- Ni$_{2}$Si (space group Pnma), solute Sb atoms, chemical potentials bounded by the elemental phases or spontaneous vacancy formation, competing compounds not considered: PBEsol on r2SCAN geometries (remark: the same calculation in r2SCAN missed its lab check; this route is in doubt) Ni-rich equilibrium activation enthalpy of diffusion via V_Ni, with its most stable site as the zero of energy 6.01 eV, activation energy for Ni-vacancy-mediated diffusion at equilibrium under Si-rich conditions, referenced to the most stable site 2.27 eV